{"compound": "Y2Ni2O7 (yttrium nickel oxide)", "space_group": "Fd-3m", "method": "DFT (r2SCAN)", "r2SCAN high-frequency relative permittivity": 10.90}